FeAsTe (P21/c) / r2SCAN, from the elastic constants / longitudinal sound speed of a polycrystal: 5.60 km/s / shear sound speed of a polycrystal: 3.53 km/s / Debye temperature from the elastic constants: 440 K
Mg3Rh3Ga (I4mm), (001) slab / r2SCAN meta-GGA / surface energy: 0.52 J/m²
Cr2TeO6 (P42/mnm), (110) slab / r2SCAN+rVV10 / semilocal electron affinity: 4.80 eV / semilocal ionisation energy: 6.53 eV
Fe3(PO4)2(OH)3 (Pbcn) / r2SCAN+U / largest atomic moment: 4.01 μB / magnetisation: 0.00 T / lead of parallel spins over the best other order: -54 meV per magnetic atom